gaseous Ti(NEt2)⁻, triplet, anion of: (diethylamido)titanium by ωB97X-D3(BJ) => Ti Hirshfeld charge -0.54 e, net charge on the diethylamido moiety from Hirshfeld population analysis -0.45 e, net Hirshfeld spin population at the Ti site 1.96, diethylamido ligand spin population (Hirshfeld) 0.04
gaseous TiCl3(OPh)⁻, doublet, anion of: trichloro(phenoxo)titanium by ωB97X-D3(BJ) => Ti Hirshfeld charge 0.35 e, Hirshfeld (stockholder) charge of each Cl atom -0.32 e, Hirshfeld charge on the phenoxo ligand -0.38 e, net Hirshfeld spin population at the Ti site 0.89, Hirshfeld spin population on each Cl atom 0.01, Hirshfeld spin population on the phenoxo ligand 0.01
gaseous TiEt⁺, triplet, rearranged, cation of: ethyltitanium by ωB97X-D3(BJ) => Ti Hirshfeld charge 0.93 e, net Hirshfeld spin population at the Ti site 1.96
gaseous TiCl(NMe2)2⁻, triplet, anion of: chlorobis(dimethylamido)titanium by ωB97X-D3(BJ) (remark: a ground state's spin is unsure) => Ti Hirshfeld charge 0.20 e, Cl Hirshfeld charge -0.43 e, minimum Hirshfeld charge of any NMe2 ligand -0.40 e, highest Hirshfeld charge on an NMe2 ligand -0.38 e, net Hirshfeld spin population at the Ti site 1.82, net Hirshfeld spin population at the Cl site 0.04
gaseous Ti(NEt2)⁺, triplet, rearranged, cation of: (diethylamido)titanium by ωB97X-D3(BJ) => Ti Hirshfeld charge 0.67 e, net Hirshfeld spin population at the Ti site 1.94
gaseous TiCl4(OMe2)⁻, doublet, anion of: tetrachloro(dimethyl ether)titanium by ωB97X-D3(BJ) => Ti Hirshfeld charge 0.25 e, least positive chlorine partial atomic charge (Hirshfeld) -0.35 e, most positive chlorine Hirshfeld atomic charge -0.30 e, Hirshfeld charge on the dimethyl ether ligand 0.04 e, net Hirshfeld spin population at the Ti site 0.90, lowest Hirshfeld spin population on a single Cl atom 0.00
gaseous TiEtCl2, name: dichloro(ethyl)titanium by ωB97X-D3(BJ) => Ti Hirshfeld charge 0.44 e, Hirshfeld charge on the ethyl group -0.01 e, Hirshfeld (stockholder) charge of each Cl atom -0.21 e, net Hirshfeld spin population at the Ti site 0.95, Hirshfeld ρ_spin(C₂H₅) 0.04, Hirshfeld spin population on each Cl atom 0.00
gaseous TiCl3(OMe)⁺, doublet, cation of: trichloro(methoxo)titanium by ωB97X-D3(BJ) => Ti Hirshfeld charge 0.65 e, least positive chlorine partial atomic charge (Hirshfeld) -0.01 e, most positive chlorine Hirshfeld atomic charge 0.13 e, charge on the MeO ligand from Hirshfeld population analysis 0.11 e, net Hirshfeld spin population at the Ti site -0.02, lowest Hirshfeld spin population on a single Cl atom 0.01